Compound; Space group; Functional; Result
triclinic AuAlTe₂; P-1; r²SCAN + SOC; "valence-band spin-splitting energy 0.00 meV; VB spin-splitting coefficient α 0.00 eV Å; spin splitting ΔCB 0.00 meV; conduction band spin splitting parameter αc 0.00 eV Å"
Cs2SbI5; I4mm; r²SCAN + SOC; "valence-band spin-splitting energy 34 meV; VB spin-splitting coefficient α 0.41 eV Å; spin splitting ΔCB 22 meV; conduction band spin splitting parameter αc 0.28 eV Å"
tetragonal PbHg₄F₁₀; I4/m; r²SCAN + SOC; "valence-band spin-splitting energy 0.00 meV; VB spin-splitting coefficient α 0.00 eV Å; spin splitting ΔCB 0.00 meV; conduction band spin splitting parameter αc 0.00 eV Å"
monoclinic CsRaSiO₃(OH); P2₁; r²SCAN + SOC; "valence-band spin-splitting energy 2 meV; VB spin-splitting coefficient α 0.05 eV Å; spin splitting ΔCB 0.00 meV"
tetragonal Cs₂TcOBr₅; I4mm; r²SCAN + SOC; "valence-band spin-splitting energy 0.00 meV; spin splitting ΔCB 0.00 meV"
Cs2BaP2O6; R-3m; r²SCAN + SOC; "valence-band spin-splitting energy 0.00 meV; VB spin-splitting coefficient α 0.00 eV Å; spin splitting ΔCB 0.00 meV; conduction band spin splitting parameter αc 0.00 eV Å"
triclinic C₄H₇NO₆P₂S₂; P-1; r²SCAN + SOC; "valence-band spin-splitting energy 0.00 meV; VB spin-splitting coefficient α 0.00 eV Å; spin splitting ΔCB 0.00 meV; conduction band spin splitting parameter αc 0.00 eV Å"
monoclinic SnOF₂; P2₁; r²SCAN + SOC; "valence-band spin-splitting energy 0.00 meV; spin splitting ΔCB 0.00 meV"
La3BiSn4O14; R-3m; r²SCAN + SOC; "valence-band spin-splitting energy 0.00 meV; VB spin-splitting coefficient α 0.00 eV Å; spin splitting ΔCB 0.00 meV; conduction band spin splitting parameter αc 0.00 eV Å"
Ca3Co2H12; P-3m1; r²SCAN + SOC; "valence-band spin-splitting energy 0.00 meV; VB spin-splitting coefficient α 0.00 eV Å; spin splitting ΔCB 0.00 meV; conduction band spin splitting parameter αc 0.00 eV Å"
cubic ZnAl₂S₄; Fd-3m; r²SCAN + SOC; "valence-band spin-splitting energy 0.00 meV; VB spin-splitting coefficient α 0.00 eV Å; spin splitting ΔCB 0.00 meV; conduction band spin splitting parameter αc 0.00 eV Å"
orthorhombic KUNbO₆; Pnma; r²SCAN + SOC; "valence-band spin-splitting energy 0.00 meV; VB spin-splitting coefficient α 0.00 eV Å; spin splitting ΔCB 0.00 meV; conduction band spin splitting parameter αc 0.00 eV Å"
rhombohedral AcHIBr; R3m; r²SCAN + SOC; "valence-band spin-splitting energy 320 meV; spin splitting ΔCB 1 meV; conduction band spin splitting parameter αc 0.07 eV Å"
monoclinic La₅O₄(TeO₃)₂Br₃; C2/m; r²SCAN + SOC; "valence-band spin-splitting energy 0.00 meV; VB spin-splitting coefficient α 0.00 eV Å; spin splitting ΔCB 0.00 meV; conduction band spin splitting parameter αc 0.00 eV Å"
monoclinic Bi₄(Te₂O₁₀)(IO₃)₂Cl₂; Cc; r²SCAN + SOC; "valence-band spin-splitting energy 1 meV; spin splitting ΔCB 130 meV"
monoclinic C₉H₈BrIOSe; P2₁; r²SCAN + SOC; "valence-band spin-splitting energy 4 meV; spin splitting ΔCB 8 meV; conduction band spin splitting parameter αc 0.10 eV Å"